Crystal	Symmetry	Theory	Energy of formation [eV per atom]
As3GaSb4Se4Te8	Pm	rev-vdW-DF2	-0.1